DFT results

| Crystal | Space group | System | Theory | Remark | Result |
|---|---|---|---|---|---|
| individual W atom on free-standing graphene with a pore-6 defect (six atoms of one ring removed), its 6 edge atoms each decorated with a single H | - | - | rev-vdW-DF2 on r2SCAN+rVV10 geometries | the same calculation in r2SCAN+rVV10 missed its lab check; a lower state that displaces an atom of the sheet isn't counted | depth of the deepest binding site below the free-atom energy (positive if bound) 1.61 eV; energy of the most strongly bound site measured from the adatom state on the pristine sheet -0.94 eV |
| one Cr atom on free-standing pristine monolayer 1H-MoTe2 | - | - | RPBE on r2SCAN+rVV10 geometries | the same calculation in r2SCAN+rVV10 missed its lab check | depth of the deepest binding site below the free-atom energy (positive if bound) 1.88 eV |
| copper | Fm-3m, cubic | In-Pd complex formed by replacing two Cu atoms with one In and one Pd, 108-site supercell | r²SCAN | this method missed its lab check on indium's pairs in Cu and Ag | binding energy Eb in the most energetically favorable arrangement identified (positive values indicate attraction) 0.088 eV |
| Rh single atom + 21.8° 5/7 tilt GB (B-B bonds) in free-standing h-BN monolayer | - | - | RPBE on r2SCAN+rVV10 geometries | the same calculation in r2SCAN+rVV10 missed its lab check | depth of the deepest binding site below the free-atom energy (positive if bound) 2.13 eV; transition-state energy relative to the isolated atom, for passage through the sheet 1.02 eV; energy of the most strongly bound site measured from the adatom state on the pristine sheet -1.53 eV; ETS for penetration vs. adatom on the pristine sheet 1.62 eV |